interstitial C at the asymmetric 52.2° grain boundary (3 -4 0)/(2 -11 10) (Σ75) in fcc Ir, site ranked 19 of 160 from the most stable by a learned potential, 0.9 solute atoms per nm² / GGA-PBEsol (remark: not checked against measurements) / segregation energy from its most stable site in bulk Ir (negative if bound): -1.21 eV